Calculations on P-43m Cu3VSe4(100) on I-4 Cu2ZnSnS4(001) with r2SCAN+rVV10 with HSE06 band edges yield a valence offset (film less substrate) of -0.483 eV and a conduction offset (film less substrate) of -0.116 eV.
With r2SCAN+rVV10 with HSE06 band edges, we obtain for a tetragonal ThOTe(001)/tetragonal CuInSe2(101) junction a valence offset (film less substrate) of 0.316 eV and a conduction offset (film less substrate) of 0.116 eV.
With r2SCAN+rVV10 with HSE06 band edges, we obtain for a tetragonal LaCuOS(001)/cubic Mg2Sn(110) junction, fit 4 a valence offset (film less substrate) of -1.45 eV and a conduction offset (film less substrate) of 1.36 eV.
With r2SCAN+rVV10 with HSE06 band edges, we obtain for a ferroelectric orthorhombic HfO2(110)/orthorhombic BaMgF4(010) junction a valence offset (film less substrate) of 3.53 eV and a conduction offset (film less substrate) of 0.108 eV.
With r2SCAN+rVV10 with HSE06 band edges, we obtain for a cubic LaN(100)/cubic GaP(110) junction a valence offset (film less substrate) of 0.0774 eV and a conduction offset (film less substrate) of -1.49 eV.
With r2SCAN+rVV10 with HSE06 band edges, we obtain for an orthorhombic ZnCl2(110)/orthorhombic SrCaGe(101) junction a valence offset (film less substrate) of -4.50 eV and a conduction offset (film less substrate) of 0.211 eV.
Calculations on Cmc21 Sr2Nb2O7(010) on F-43m TiCoSb(110) with r2SCAN+rVV10 with HSE06 band edges yield a valence offset (film less substrate) of -3.48 eV and a conduction offset (film less substrate) of -0.824 eV.
With r2SCAN+rVV10 with HSE06 band edges, we obtain for a tetragonal Bi2O2Se(112)/tetragonal AlGaAs2(100) [zincblende (110)] junction, fit 2 a valence offset (film less substrate) of -1.00 eV and a conduction offset (film less substrate) of -1.80 eV.
With r2SCAN+rVV10 with HSE06 band edges, we obtain for an orthorhombic RuSb2(010)/double perovskite Ca3WO6(001) junction, fit 4 a valence offset (film less substrate) of 3.44 eV and a conduction offset (film less substrate) of -0.654 eV.
With r2SCAN+rVV10 with HSE06 band edges, we obtain for P43212 SiO2(001) on Fd-3m Si(100), fit 2 a valence offset (film less substrate) of -3.94 eV and a conduction offset (film less substrate) of 2.53 eV. Experimentally, the interface of SiO2 with Si has a conduction band offset of 3.15 eV (SiO2's edge is the higher, approximate, thermally grown amorphous oxide). Experimentally, the interface of SiO2 with Si (amorphous) has a valence band offset of 4.9 eV (Si's edge is the higher, film, hole barrier from silicon into the oxide).
Calculations on Fdd2 Ag2O3(010) on P63/mmc MoTe2(0001) with r2SCAN+rVV10 with HSE06 band edges yield a valence offset (film less substrate) of -0.425 eV and a conduction offset (film less substrate) of 0.0670 eV.
Calculations on a B1 NaH(100)/hexagonal CdSe(10-10) junction with r2SCAN+rVV10 with HSE06 band edges yield a valence offset (film less substrate) of -1.15 eV and a conduction offset (film less substrate) of 2.28 eV.